DFT results

With r²SCAN, we obtain for monoclinic Cu2GaS3 (No. 9) a Fermi-level density of states of 0.50 per eV per atom. Calculations on Ba12Pd5O2 (C2/m) with r²SCAN yield a Fermi-level density of states of 0.39 per eV per atom. With r²SCAN, we obtain for trigonal YMg2Ga3 (No. 164) a Fermi-level density of states of 0.43 per eV per atom. With r²SCAN, we obtain for IrAl3 (P42/mnm) a Fermi-level density of states of 0.059 per eV per atom. With r²SCAN, we obtain for orthorhombic IrCuAl2 (No. 67) a Fermi-level density of states of 0.082 per eV per atom. With r²SCAN, we obtain for orthorhombic Pd14CuGa (No. 38) a Fermi-level density of states of 1.09 per eV per atom. With r²SCAN, we obtain for Zr2Mn2Si2C (C2/m) a Fermi-level density of states of 0.44 per eV per atom. With r²SCAN, we obtain for orthorhombic V12Au3Al (No. 47) a Fermi-level density of states of 1.00 per eV per atom. With r²SCAN+rVV10, we obtain for triclinic Ge13Sb13Te32 (No. 1) a Fermi-level density of states of 0.16 per eV per atom. With r²SCAN, we obtain for cubic Mn2WGa (No. 225) a Fermi-level density of states of 0.40 per eV per atom. With r²SCAN, we obtain for orthorhombic Ba2SrAg (No. 63) a Fermi-level density of states of 0.99 per eV per atom. With r²SCAN, we obtain for hexagonal InHf4N2S (No. 187) a Fermi-level density of states of 0.30 per eV per atom. With r²SCAN, we obtain for monoclinic La11Ni4Sn6 (No. 12) a Fermi-level density of states of 0.48 per eV per atom. With r²SCAN, we obtain for tetragonal Ta2RuPt (No. 123) a Fermi-level density of states of 0.72 per eV per atom. Calculations on NbPdAl (Cmcm) with r²SCAN yield a Fermi-level density of states of 0.55 per eV per atom. Calculations on La4PdGe2 (I-42d) with r²SCAN yield a Fermi-level density of states of 0.84 per eV per atom.